Calculated properties

In2Ca2S5 (P-3m1); HSE; theoretical direct band gap 1.67 eV; theoretical band-gap energy (incl. SOC) 1.64 eV
In3BiTe (P21/m); HSE; theoretical energy band gap 0.00 eV
Si (Cm); r²SCAN; hole effective mass m_h* at 2° from [001] 0.22 m0; effective mass of holes in the b direction 0.95 m0; hole effective mass m_h* at 2° from the (100) normal 1.7 m0 [lab value: Si (Fd-3m): hole mass = 0.5 m_e (density-of-states)]
Pt2ScY (P21/m); r²SCAN; V/N 19.8 A^3/atom
Ca2Rh5SnSi2 (P4/mbm); r²SCAN; Ca 3d PDOS at E_F (states/eV/Ca atom) 0.067; Rh 4d PDOS at E_F (states/eV/Rh atom) 0.26; Sn 5s PDOS at E_F (states/eV/Sn atom) 0.054; Sn 5p PDOS at E_F (states/eV/Sn atom) 0.23; Si 3p PDOS at E_F (states/eV/Si atom) 0.10
Bi4Ba3O (P21/c); r2SCAN+rVV10; K_0 29 GPa
UPd3Cs2Se6 (Fmmm); r2SCAN+rVV10; μ_0M_s 0.067 T
FeRh6Ga5 (Cmmm); r²SCAN; iron 3d occupation number per atom 6.4; DOS-weighted average of E − E_F over occupied Fe 3d states -4.08 eV; rhodium 4d occupation number per atom 8.4; DOS-weighted average of E − E_F over occupied Rh 4d states -3.22 eV; gallium 4s occupation number per atom 1.0; DOS-weighted average of E − E_F over occupied Ga 4s states -8.23 eV
AuAgPt2Mg4 (R-3m); r²SCAN; E_form -0.66 eV per atom
K2N3Cl (P4/mbm); HSE; theoretical direct band gap 5.07 eV; theoretical band-gap energy (incl. SOC) 5.07 eV
Te (R-3m); r2SCAN+rVV10; electron density-of-states effective mass 0.36 m0; effective density of states for electrons at T = 300 K 5.3e+18 cm^-3; E_CB2 − E_CB1 0.48 eV; valence-band hole effective mass 0.43 m0; hole DOS effective mass 1.7 m0; effective density of states in the valence band at 300 K 5.6e+19 cm^-3 [lab value: Te (P3121): hole mass = 0.19 m_e]
NiTi2 (I4/mcm); r²SCAN; bandwidth of hyperbolic dispersion 0.00 eV; mean imaginary dielectric constant ε₂ due to interband transitions at wavelengths of 800 to 2500 nm 52
Zr2ON2 (C2); r2SCAN+SOC; hole-band spin splitting 8 meV; SOC-induced conduction-band spin splitting 8 meV
C12H8N2O7S (Cc); r2SCAN+rVV10; VB1–VB2 splitting 0.00 eV
Ti2PS (R3m); r²SCAN; E_form -1.36 eV per atom
Ca3EuI8 (R-3m); r2SCAN+rVV10; theoretical energy band gap 1.20 eV